With r2SCAN+rVV10, we obtain for a (001) slab of BaAgCuSiSe$_{4}$ (space group I$\bar{4}$, tetragonal) (remark: may be polar) a surface energy of 0.72 J/m2.
With DFT-r2SCAN, we obtain for a (001) slab of Li$_{12}$La$_{3}$As$_{7}$ (space group P1, triclinic) (remark: perhaps lowered by a distortion) a surface energy of 0.67 J/m2.
With DFT-r2SCAN, we obtain for a (331) slab of FeN (space group F$\bar{4}$3m, cubic) (remark: may be polar) a surface energy of 1.75 J/m2.
With DFT-r2SCAN, we obtain for a (100) slab of ice VIII (H$_{2}$O) a surface energy of 0.26 J/m2. Measurements on H2O (ice, P63/mmc) find a mean surface energy of 0.12 J/m² (273 K).
Calculations on the (30-31) surface of AcCoNi4 (space group P-6m2) with DFT-PBEsol yield a surface energy of 1.82 J/m2.
Calculations on a (001) slab of ZrOS (space group Pnma, orthorhombic) with DFT-r2SCAN yield a surface energy of 0.43 J/m2.
With r2SCAN+rVV10, we obtain for the (211) surface of Sn4TeS3 (space group Pm-3m) a surface energy of 0.17 J/m2.
With DFT-r2SCAN, we obtain for a (20$\bar{2}$1) slab of La$_{2}$NiGa$_{3}$ (space group P6/mmm, hexagonal) (no spin) a surface energy of 0.98 J/m2.